Simulation summary

compound	symmetry	case	method	remark	result
the reaction HfI4* → HfI3* + I* on Si-terminated HfSi(210) (axes b < c < a)	-	-	rev-vdW-DF2	this method missed its lab check	barrier height from the adsorbed reactant to the transition state 0.17 eV; saddle-point energy with respect to the gaseous reactant -3.25 eV
*SiHC(CH3)(NCH3)2 → *SiC(CH3)(NCH3)2 + *H over Ni(111)	-	-	harmonic transition-state theory on rev-vdW-DF2	this method missed its lab check on barriers; the saddle is mainly another motion than the bond's breaking; further bonds break past the saddle	decadic logarithm of the forward rate coefficient in s⁻¹ at 200 °C 12.0; decadic logarithm of the forward rate coefficient in s⁻¹ at 300 °C 12.1; decadic logarithm of the forward rate coefficient in s⁻¹ at 400 °C 12.2; log10(k_rev/s⁻¹) at 300 °C, per site at unit coverages 11.3
elementary step CHC* → CH* + C* over Ir(111) in the presence of 5.8 preadsorbed N* per nm²	-	in-plane cell area 1.03 nm²	r²SCAN+rVV10//rev-vdW-DF2	the same calculation in rev-vdW-DF2 missed its lab check on clean surfaces' barriers; the layer rearranges into a higher form than its reference, and a lower one may exist	barrier height from the adsorbed reactant to the transition state 1.41 eV
perovskite cell of 8 SrZrO3 units with 4 of its zirconium atoms replaced by hafnium	-	1 SQS cell, stress = 0	HSE06 on r²SCAN+rVV10 geometries	not checked against measurements	energy measured from the phase-separated perovskites 0.5 SrZrO3 + 0.5 SrHfO3 -0.1 meV per formula unit
hexagonal La2O3	P-3m1	substitutional gallium on the lanthanum site	HSE06 hybrid DFT	r2SCAN misplaces the host's 4f levels; the carriers may be the host's own; a charge may not be stable; the host's gap may be too narrow	(3+/2+) thermodynamic transition level above the valence band edge 0.48 eV; (3+/2+) thermodynamic transition level below the conduction band edge 4.75 eV; (2+/0) thermodynamic transition level above the valence band edge 1.09 eV; (2+/0) thermodynamic transition level below the conduction band edge 4.14 eV
wurtzite AlN with Si on an Al site and C on an N site, paired, at the 180° domain wall on (11-20)	-	armchair IDB, q = 0, defect sites (0.333, 0.667, 0) and (0.333, 0.667, -0.5) in the nonpolar reference cell, 1 complex per 107 Å² of boundary, IDB constrained to migrate as a flat plane	r²SCAN on r²SCAN+rVV10 geometries	not checked against measurements	activation energy for the domain wall to step through the defect (easier direction) 1.365 eV; activation energy for the domain wall to step through the defect (harder direction) 2.093 eV; ΔE_barrier for the DW to pass the defect, overall, easier direction 2.089 eV; overall DW propagation barrier across the defect site (harder direction) 2.846 eV; barrier to domain-wall motion in the defect-free reference, same wall area 2.048 eV
amorphous HfO2 with an unpassivated surface	-	etch step *OH + *OH → *O + H2O(g) (H2O forming from OH and a neighbouring OH; once the site has reacted with 2 HBr), surface area of 1.19 nm² per cell	ωB97M-V//r²SCAN+rVV10	not checked against measurements; a higher saddle may lie on the way; one patch of a glass that a learned potential made; the initial surface may have a lower form	largest cumulative energy rise from any state to a later one on the reaction and desorption pathway 1.78 eV
amorphous Na2Si2O5	-	reaction Si-O + HF → Si-F + H-O of one molecule with one Si-O bond, at one 1.61 Å bond picked as typical, with the attacked Si bonded to 4 O, and the leaving O to 2 Si at an angle of 162° to the bond	transition-state theory on r²SCAN+rVV10	not checked against measurements; a learned potential made the glass; other bonds change too; the search is unsure in glasses with a metal; includes the molecule's move from another atom, where it may react more easily; leaves out any barrier to the bond's final parting; a higher saddle may lie on the way; no tunnelling or back reaction	intrinsic rate constant at 400 °C with the molecule in place at the bond (log10 of the value in s⁻¹) 5.4; intrinsic rate constant at 900 °C with the molecule in place at the bond (log10 of the value in s⁻¹) 8.4
hydroxylated wurtzite ZnO(0001), with 5.6 bridging OH per nm²	-	surface Zn atom (bonded to 4 O; 1.4 Å below the adsorbate-free surface's top heavy atom; one of 3 alike) beside intact adsorbed SiMe2(NMe2)2, coverage 0.92 per nm²	r²SCAN on r²SCAN+rVV10 geometries	the slab has an unscreened polarization field; a bond of the surface opens	initial-state Bader charge of Zn (no core hole) 1.30 e; Bader charge of Zn with the core hole (hole charge included) 1.88 e
ZrC	Fm-3m	interstitial F, most stable site, F takes a site of C and pushes that atom out, F next to 6 Zr and 1 C, host C displaced off the lattice sites	r2SCAN meta-GGA	rough, from a coarse k-mesh	defect relaxation volume 10.0 Å3
In-Ga-Zn oxide (amorphous, 1:3:6 metal atomic ratio)	-	nearest metal to an H on metal at an O vacancy holding two H (charge +2)	HSE06 on r²SCAN geometries	such values missed their lab check; a learned potential made the glass; some sites aren't minima in HSE06; some sites include a lasting rearrangement of the glass	magnitude of the ⁷¹Ga quadrupole coupling constant C_Q, averaged over 6 sites where the metal is Ga 19.4 MHz; smallest magnitude of the ⁷¹Ga quadrupole coupling constant C_Q over 6 sites where the metal is Ga 11.4 MHz; ⁷¹Ga QCC magnitude (C_Q), max. of 6 sites where the metal is Ga 27.7 MHz; 1σ dispersion of the absolute quadrupole coupling constant C_Q of gallium-71 over 6 sites occupied by gallium 5.3 MHz
α-quartz GeO2	P3121	vacancy of O, net spin 0 μB at charge +2 and 1 μB at charge +1	HISS	one charge is never the lowest (negative U); an unsure charge correction; such values missed their lab check	vertical optical transition energy for electron ionization at q = +1 5.38 eV; vertical optical emission energy, defect to valence band, charge +1 before capture 1.53 eV
freestanding (100)-oriented Hf0.5Zr0.5O2 thin film 4 cation layers thick, cut from the ferroelectric orthorhombic Pca2_1 phase	-	P ∥ c, alternating Hf/Zr planes, 2 H2O(ads)/26 Å² on each face	LDA on r²SCAN+rVV10 geometries	not checked against measurements	total energy referenced to the bulk monoclinic (P21/c) crystal and isolated H2O molecules at T = 0 K -146.6 meV per cation
Lu_Mo in free-standing monolayer 2H-MoS2	-	-	HSE06 hybrid DFT	may be a broken-symmetry spin state; such sites, shapes and spins missed their lab check	total spin magnetisation (q = 0) 1 μB; total spin magnetisation (q = -1) 0.0 μB
Si(110), with one H on each top Si atom	-	surface Si atom (bonded to 3 Si, and to O of the adsorbate; 2.0 Å below the adsorbate-free surface's top heavy atom) beside reacted H2O2 (split into 2 × OH (on Si)), coverage 0.80 per nm²	r²SCAN on r²SCAN+rVV10 geometries	other products may be lower	initial-state Bader charge of Si (no core hole) 0.92 e; Bader charge of Si with the core hole (hole charge included) -0.36 e
Pca2₁ HfO2 with Al on 6.25% and Nb on 6.25% of the cation sites	-	(001) epitaxial film, biaxial strain of -2%, alloy modelled by one Hf28Al2Nb2O64 SQS, spatially uniform switching where the spacer layers turn polar and the polar layers turn into spacers	DFT-LDA	not checked against measurements	energy barrier for polarization reversal 78.6 meV per formula unit; energy of the polarization-reversed state with respect to the starting state, for a fixed dopant arrangement 9.0 meV per formula unit; half of the polarisation reversal 2P_s along the c-axis 59.7 μC/cm2
bixbyite Y2O3	-	substitutional nitrogen on the oxygen site adjacent to substitutional nitrogen on the oxygen site, charge +2, spin 1, about C2 symmetry, nucleus: N with 1 N at 1.27 Å and 3 Y at 2.36 to 2.58 Å, part of the defect and with the most spin, mean of 2 alike	r²SCAN on HSE06 geometries	in a test radical the isotropic part was over 25% off the all-electron value	¹⁴N isotropic hyperfine coupling constant 20.7 MHz; nitrogen-14 anisotropic hyperfine parameter (A∥ − a)/2 -11.0 MHz
GaAs	-	substitutional sulfur on the arsenic site adjacent to hydrogen in an interstitial position, charge 0, C3v symmetry, local vibrational mode: the 4th highest of 4, 2-fold degenerate	r2SCAN meta-GGA	may lie within the host's longitudinal optical band	harmonic frequency 291 cm⁻¹
RhCl(PF3)2 adsorbed on Rh(211) precovered with 7.3 CO per nm²	-	1.78 nm² cell	rev-vdW-DF2	it may split as it lands	shortest bond from adsorbate Rh to surface Rh 2.69 Å; d_min(Cl–Rh), adsorbate Cl to surface Rh 2.36 Å; d_min(P–Rh), adsorbate P to surface Rh 2.52 Å; rhodium–chlorine bond length in the adsorbate 2.48 Å; longest Rh-P bond length in the adsorbate 2.29 Å; longest F-P bond length in the adsorbate 1.59 Å
P42/nmc tetragonal HfO2 containing 6.25% scandium and 3.12% molybdenum on the metal sites	-	zero stress, one Hf29Sc2MoO64 special quasirandom structure (SQS)	r²SCAN+rVV10	this method missed its lab check	orientationally averaged static dielectric constant, clamped cell 57.6; lowest principal static κ at fixed strain 18.4; intermediate principal static κ at fixed strain 75.9; maximum principal static dielectric constant, strain-clamped 78.7
gaseous ScCp2(SH)⁻	-	doublet, anion of: bis(cyclopentadienyl)(sulfanyl)scandium	ωB97X-D3(BJ)	-	Sc Hirshfeld charge 0.21 e; net Hirshfeld charge per cyclopentadienyl (Cp) ligand -0.41 e; Hirshfeld charge q(SH) -0.41 e; Hirshfeld spin on Sc 0.73; Hirshfeld spin population on each cyclopentadienyl ligand 0.13; stockholder spin population of the HS ligand 0.01
rutile TiO2	P42/mnm	substitutional palladium on the titanium site, charge +2, spin 1, about Cs symmetry, nucleus: O with 3 Ti at 1.93 to 2.10 Å, 2.69 Å from the atom with the most spin	r²SCAN on HSE06 geometries	a lower, rearranged state exists	eQV_zz/h at the ¹⁷O nucleus -1.60 MHz; net spin within the atom's Voronoi cell 0.087 electrons
Cl absorbed interstitially just under the Si-terminated NbSi2(10-12) surface	-	Cl coverage of 1.0 atoms/nm², most favorable site 2.15 to 4.3 Å beneath the surface	RPBE on rescaled rev-vdW-DF2 geometries	the same calculation in rev-vdW-DF2 missed its lab check on pure metals; metastable, as a structure with a displaced host atom lies over 1 eV lower	absorption energy of chlorine with respect to gaseous HCl minus half a molecule of H2 (negative values are exothermic) 6.60 eV
the reaction Ni(C2H5)Cl* → NiCl* + C2H5* on Al-terminated NiAl(100)	-	-	r²SCAN+rVV10//rev-vdW-DF2	the same calculation in rev-vdW-DF2 missed its lab check	barrier height from the adsorbed reactant to the transition state 0.59 eV
diffusion of the pair of substitutional P and a vacancy on Si sites along the Σ5 (310)[001] symmetric tilt grain boundary in fluorite CoSi2	-	-	r2SCAN meta-GGA	not checked against measurements; a lower path may exist	diffusion barrier along [1-30] 3.22 eV
cleavage of the Ge-O bond in GeF3-OSi(OH)3 (a model cluster for Ge silicate) by aqueous H3PO4	-	explicit solvation by 3 further H2O, 1 mol dm⁻³ etchant, by an associative mechanism	LC-ωPBE-D3(BJ)/SMD//B3LYP-D4	this method missed its lab check; no saddle was found, so a constrained structure stands in for it	G_rel of the 1st TS (forming Ge–O bond, 25 °C, zero at separated reactants) 11.7 kJ mol⁻¹
P21/c HfO2 co-doped with 3.12% La on the cation sublattice and 1.56% H on the anion sublattice	-	zero stress, one Hf31LaO63H special quasirandom structure (SQS)	DFT (PBEsol)	-	orientationally averaged static dielectric constant, clamped cell 18.6; lowest principal static κ at fixed strain 15.3; intermediate principal static κ at fixed strain 19.3; maximum principal static dielectric constant, strain-clamped 21.1
GaSb	-	substitutional silicon on the antimony site adjacent to a missing antimony atom, charge 0, atom: Sb with 4 Ga at 2.61 to 2.68 Å, 4.4 Å from the defect	r2SCAN meta-GGA	-	ground-state partial charge on antimony from Bader analysis -0.32 e; Δq_Bader(Sb) relative to the pristine bulk -0.01 e
non-crystalline GeSe2	-	reaction Ge-Se + HCl → Ge-Cl + H-Se of one molecule with one Ge-Se bond, one scissile bond of 2.44 Å selected for a low-lying transition state, with 2 Se around the target Ge and 2 Ge around the leaving Se, whose other bond is at 94° to it	PBE0-D3(BJ) on r²SCAN+rVV10 geometries	a learned potential made the glass; the attacked bond doesn't fully break	calculated E_g (Γ point, TS) 2.33 eV; calculated product-state energy gap of the cell at the Gamma point 2.51 eV
on Mo(110), the step BH2OC(CH3)(CHC(CH3)(O))(a) → acac(a) + BH2(a)	-	acac: acetylacetonate	harmonic transition-state theory on rev-vdW-DF2	this method missed its lab check on barriers; a lower, chelated state may have been missed	decadic logarithm of the forward rate coefficient in s⁻¹ at 200 °C 8.4; decadic logarithm of the forward rate coefficient in s⁻¹ at 300 °C 9.4; decadic logarithm of the forward rate coefficient in s⁻¹ at 400 °C 10.1
ZnSe	-	substitutional lithium on the zinc site, charge -1, atom: Zn with 4 Se at 2.41 to 2.47 Å, 4.0 Å from the defect	r2SCAN meta-GGA	-	ground-state partial charge on zinc from Bader analysis 0.80 e; Δq_Bader(Zn) relative to the pristine bulk 0.00 e
beta-Ga2O3	C2/m	Cl on O's site next to Zn on Ga's site, in its lowest form at each charge	DD-r²SCAN	not checked against measurements	algebraically smallest eigenvalue of P_ij, the elastic dipole tensor, in the 0 charge state (positive if the crystal expands) 11.4 eV; middle principal value of the elastic dipole tensor P_ij at q = 0 (positive = expands the crystal) 14.5 eV; P_1 in the 0 charge state (elastic dipole principal values ordered P_1 ≥ P_2 ≥ P_3, positive for dilatation of the crystal) 15.4 eV